Calculated properties

Calculations on Co₄Mn₃Si(1 1 4) surface (I4/mmm) with DFT-r2SCAN yield an electron work function of 4.50 eV.